Computed values

crystal	symmetry	system	method	remark	result	expt.
Ta2WMo3	P4/mmm, no. 123	-	PET-OMat-S (machine-learned potential)	-	E_form -0.15 eV per atom	-
FeSi-type OsSi	P2_13, no. 198	-	GGA-PBEsol	-	calculated VBM–CBM gap 0.50 eV	band gap = 0.34 eV (cubic)
H2HgNCl	Pmma, no. 51	+0.5% axial strain in the [010] direction	r2SCAN+rVV10	-	mean atomic volume 15.0 Å^3/atom	-
SnGeMnTe4	Cm, no. 8	-	r2SCAN+rVV10	doubtful: it includes the strain energy of another functional's geometry	mixing enthalpy with respect to C2/m Sn2MnTe4 and C2/m Ge2MnTe4 1.661 meV per atom	-
La3O4Br	P4/mmm, no. 123	-	GGA-PBEsol	-	bulk elastic modulus 56 GPa	-
RbCaCO3F	P-6m2	-	DFT-LDA	-	bulk elastic modulus 67 GPa	-
Al3PAsSb	C222, no. 21	-1% axial strain in the [010] direction	optB88-vdW	-	calculated minimum vertical band gap 1.248 eV	-
CoNiCuSn	Pmmm, no. 47	-	GGA-PBEsol	-	near-Fermi-level density of states (DOS, window half-width ≈ 0.4 eV) 0.871 states/eV per atom; largest normal-mode wavenumber at the simulation cell's Brillouin-zone center 276.1 cm⁻¹; mixing enthalpy with respect to P4/mmm Ni2CuSn and P4/mmm Co2CuSn -14.61 meV per atom	-
ScAgSe2	P-42_1m, no. 113	-	GGA-PBEsol	-	E_form -1.09 eV per atom	-
RbCsCaH4	I4mm, no. 107	-	GGA-PBEsol	-	Debye temperature from elastic constants 242.1 K	-
body-centered cubic Mo	-	+0.5% axial strain in the [110] direction	HLE17	-	near-Fermi-level density of states (DOS, window half-width ≈ 0.2 eV) 0.741 states/eV per atom; Fermi-surface average of vF 7.613 10⁵ m/s	-
B5N4As	I-4, no. 82	-	PET-OMAD-S (machine-learned potential)	-	E_form -0.65 eV per atom	-
CdIr2Sn2	P-3m1, no. 164	-	r²SCAN	-	frequency of the lowest Γ-point optical mode (negative values denote imaginary frequencies) 72.07 cm⁻¹	-
KRb2TlCl6	R-3, no. 148	-	HSE	-	electron effective mass 0.83 mₑ	-
Hf3NbC2N2	P-6m2, no. 187	-	HSE	-	frequency of the lowest Γ-point optical mode (negative values denote imaginary frequencies) 93.46 cm⁻¹	-
GaGe2Sb	I-42d	-	GGA-PBEsol	-	C33 89.70 GPa; C44 42.52 GPa; Hill-averaged Poisson ratio 0.246; HV (empirical estimate) 5.163 GPa; longitudinal acoustic velocity (polycrystalline average) 4.333 km s⁻¹; transverse acoustic velocity vT in polycrystalline form 2.516 km s⁻¹	-
Hf2AlSiGe	Imm2, no. 44	-	r²SCAN	without LO-TO splitting	top zone-centre optical mode 431 cm⁻¹	-
LiSr4B3N6	Im-3m, no. 229	-	DFT-LDA	-	frequency of the lowest Γ-point optical mode (negative values denote imaginary frequencies) 73.29 cm⁻¹; direction-averaged optical dielectric constant 4.343; long-wavelength refractive index n∞ averaged over polarisation directions 2.084; birefringence n∥ − n⊥ relative to the optic axis 0.000	-
In3AlAs2P2	P3m1, no. 156	-	r²SCAN	-	frequency of the lowest Γ-point optical mode (negative values denote imaginary frequencies) 42.81 cm⁻¹; Tr(κL)/3 at room temperature 28.14 W m-1 K-1; lattice contribution to the thermal conductivity normal to the c axis at room temperature 30.96 W m-1 K-1; lattice thermal conductivity κL along c at room temperature 22.48 W m-1 K-1; average κL at room temperature (isotopically pure) 28.24 W m-1 K-1	-
CaMg2Cu4	I4/mmm, no. 139	-	r2SCAN-L	-	calculated VBM–CBM gap 0.00 eV	-
LuPdSn	P-62m, no. 189	-	r²SCAN	-	near-Fermi-level density of states (DOS, window half-width ≈ 0.2 eV) 0.340 states/eV per atom	-
Cd3Au3Ag2	C2/m	-	MS-PBEl	-	near-Fermi-level density of states (DOS, window half-width ≈ 0.4 eV) 0.276 states/eV per atom	-
HfNbCu	P4/nmm, no. 129	-	HSE	-	E_form -0.08 eV per atom	-
Ag2ZnSiTe4	I-42m, no. 121	-	SevenNet-l3i5 (machine-learned potential)	-	E_form -0.19 eV per atom	-
In7As4Sb3	R3m, no. 160	-	r²SCAN	doubtful; metallic, and in good metals electrons carry most of the heat; the lattice part leaves out scattering by electrons, so may be too high	lattice thermal conductivity κL along c at room temperature 8.726 W m-1 K-1	-
MgCd2HgSe4	I-42m, no. 121	(001) biaxial strain, ε = +1.2%	GGA-PBEsol	-	frequency of the lowest Γ-point optical mode (negative values denote imaginary frequencies) 34.43 cm⁻¹	-
KCuS	Pnma, no. 62	-	B3PW91	-	calculated minimum vertical band gap 3.442 eV	-
Cu2ZnGeSeSTe2	Cm, no. 8	-	r²SCAN	-	average nearest-neighbor distance at the 4-coordinate Ge site 2.492 Å	-
Al2HfO5	Cmcm, no. 63	-	DD-r2SCANH	-	calculated VBM–CBM gap 8.39 eV	-
TaV2MoO6	R3, no. 146	-	GGA-PBEsol	doubtful: it relaxed to a cell whose proportions differ from the given one's by over 8%	bulk elastic modulus 215 GPa	-
Rb2CaCdF6	Fm-3m	-	GGA-PBEsol	-	calculated minimum vertical band gap 5.434 eV	-
La2Si3	Imm2, no. 44	-	r²SCAN	-	near-Fermi-level density of states (DOS, window half-width ≈ 0.2 eV) 0.342 states/eV per atom; Drude plasma energy ħω_p averaged over directions 1.799 eV	-